Computed values

DFT-PBEsol gives the (001) surface plane of monoclinic Cd₂P₃I in C2/c, No. 15 (thickness t = 7.4 Å) a conduction band minimum below the vacuum level of 4.54 eV. PBE0 predicts that N substituting for Ge in GeSi5 in P2/m (1 in 4) (remark: doubtful: the moment doesn't fit the electron count, so bands are partly filled on this k-mesh) has a calculated energy separation between the highest filled and lowest empty states of 0.000 eV, a net spin magnetic moment per cell of 0.500 Bohr magnetons and a largest local magnetic moment (spin contribution) of 0.159 Bohr magnetons.